Simulation summary

bare Ru(0001), bis(2,4-dimethylpentadienyl)ruthenium adsorbed on a full inhibitor layer of aniline (bound by aniline → C6H6N* + ½ H2; 1.9 per nm²), 1.57 nm² cell by r²SCAN+rVV10 -> closest approach of the molecule's H to any surface Ru atom 2.58 Å, vertical distance of the precursor's Ru above the undisturbed layer's highest heavy atom 3.0 Å, sum of the Bader net atomic charges over the adsorbed molecule -0.03 e